{"formula": "ordered Cr2In0.5Al0.5C", "sg": "P-6m2", "xc": "r²SCAN", "calculated bandgap energy [eV]": 0.00}
{"formula": "CeNiNpS4", "sg": "P21/m", "xc": "r²SCAN", "calculated bandgap energy [eV]": 0.00}
{"formula": "pyrargyrite Ag3SbS3", "sg": "R3c", "xc": "HSE06", "calculated bandgap energy [eV]": 1.46, "experiment": "optical gap = 1.93 eV (pyrargyrite, single crystal, 300 K, synthetic crystal, absorption edge)"}
{"formula": "Cs3AsCl6", "sg": "P21/c", "xc": "HSE06", "calculated bandgap energy [eV]": 4.40}
{"formula": "Pb2PdF6", "sg": "Cmce", "xc": "HSE06", "calculated bandgap energy [eV]": 3.57}
{"formula": "Cs2RbNp3O12", "sg": "R-3m", "xc": "HSE06", "calculated bandgap energy [eV]": 2.76}
{"formula": "La2InO2", "sg": "I4/mmm", "xc": "HSE06", "calculated bandgap energy [eV]": 0.14}
{"formula": "Na8As2Se", "sg": "C2/m", "xc": "HSE06", "calculated bandgap energy [eV]": 0.81}
{"formula": "ordered Cs1.5Na0.5Te", "sg": "Ibam", "xc": "HSE06", "calculated bandgap energy [eV]": 2.64}
{"formula": "Li2MnCl4", "sg": "Imma", "xc": "HSE06", "calculated bandgap energy [eV]": 5.12}
{"formula": "Na2U2SiO8F2", "sg": "I41/amd", "xc": "HSE06", "calculated bandgap energy [eV]": 4.23}
{"formula": "6H-zinc sulfide", "xc": "HSE06", "calculated bandgap energy [eV]": 3.40, "experiment": "band gap = 3.84 eV (6H)"}
{"formula": "La2MgRh4As3", "sg": "P-4m2", "xc": "r²SCAN", "calculated bandgap energy [eV]": 0.00}
{"formula": "CsTlFeBr4", "sg": "P21/m", "xc": "HSE06", "calculated bandgap energy [eV]": 3.50}
{"formula": "C11H8N2", "sg": "P-1", "xc": "HSE06", "calculated bandgap energy [eV]": 3.19}
{"formula": "Ba2Zn4AlSi3", "sg": "P-4m2", "xc": "r²SCAN", "calculated bandgap energy [eV]": 0.00}
{"formula": "Li3Y2NpSe6", "sg": "C2/m", "xc": "HSE06", "calculated bandgap energy [eV]": 1.70}
{"formula": "SrAs2P", "sg": "C2/m", "xc": "r²SCAN", "calculated bandgap energy [eV]": 0.00}
{"formula": "Rb2LiLuBr6", "sg": "Fm-3m", "xc": "HSE06", "calculated bandgap energy [eV]": 5.56}
{"formula": "UBrCl4", "sg": "P-1", "xc": "HSE06", "calculated bandgap energy [eV]": 2.66}
{"formula": "BiCuF6", "sg": "R-3", "xc": "HSE06", "calculated bandgap energy [eV]": 2.18}
{"formula": "La2RhPd3In2", "sg": "P3m1", "xc": "r²SCAN", "calculated bandgap energy [eV]": 0.00}
{"formula": "ordered Cs0.5K0.5TlTe", "sg": "P-3m1", "xc": "HSE06", "calculated bandgap energy [eV]": 1.75}
{"formula": "CeBi2Cu2O4S2", "sg": "I4/mmm", "xc": "HSE06", "calculated bandgap energy [eV]": 0.41}
{"formula": "SrCaSi", "sg": "P-62m", "xc": "HSE06", "calculated bandgap energy [eV]": 0.24}
{"formula": "RaPbTeO6", "sg": "P312", "xc": "HSE06", "calculated bandgap energy [eV]": 3.20}
{"formula": "C22H18Cl4O4", "sg": "C2/m", "xc": "r²SCAN+rVV10", "calculated bandgap energy [eV]": 0.40}
{"formula": "Li4Y3USe8", "sg": "R-3m", "xc": "HSE06", "calculated bandgap energy [eV]": 1.01}
{"formula": "SrRu3O9", "sg": "P21/m", "xc": "HSE06", "calculated bandgap energy [eV]": 0.29}
{"formula": "V4O7F5", "sg": "P1", "xc": "HSE06", "calculated bandgap energy [eV]": 2.44}
{"formula": "MnTiGeO6", "sg": "P42nm", "xc": "HSE06", "calculated bandgap energy [eV]": 2.10}
{"formula": "NaMgIrH4", "sg": "P21/m", "xc": "HSE06", "calculated bandgap energy [eV]": 1.65}